| Compound | Symmetry | System | Method | Theoretical E_g [eV] | experimental value |
|---|---|---|---|---|---|
| Rb2MgFeH6 | P-3m1 | - | hybrid DFT (HSE06) | 3.72 | - |
| Co6W7 | R-3m | - | hybrid DFT (HSE06) | 0.00 | - |
| Y2RhAl4Ge2 | I4/mmm | (101) surface, 8.1 Å film | HISS | 0.00 | - |
| Pt5Ru (110) surface | P4/mmm | 3.9 Å film | hybrid DFT (HSE06) | 0.00 | - |
| TaMn | - | (110) film, about 13 Å thick, with Co for the outermost Mn | hybrid DFT (HSE06) | 0.00 | - |
| Pd3Ti4V (110) surface | P4/mmm | 8.1 Å film | DFT (r2SCAN) | 0.00 | - |
| LiNbO3-type MgO3Ti | - | - | HISS | 5.97 | MgO3Ti (geikielite, R-3): band gap 3.7 eV |
| AlCu2 (001) surface | I41/amd | 22.2 Å film | HISS | 0.00 | - |